{"compound": "1T-VTe2", "system": "-1.5% biaxial strain in the (0001) plane", "method": "r2SCAN+D3(BJ)+SOC", "net magnetic moment μ [μB per atom]": 0.44}